Simulation summary

According to BEEF-vdW, PdV₂Ta₆ (Immm) has a DOS within ~0.2 eV of EF of 0.919 states/eV per atom.